Within RPBE//rev-vdW-DF2, the reaction RuO(CH2CHCHCH2)* → Ru(CH2CHCHCH2)* + O* on Ru(10-15) precovered with 8.9 O per nm² (1.35 nm² cell) (remark: the layer rearranges into a higher form than its reference, and a lower one may exist; the search may have missed a lower arrangement of the layer; the clean surface was searched harder than the layer; it binds differently on the clean surface) is found to have a ΔETS relative to the clean surface (gas-phase reference for both) of 3.39 eV.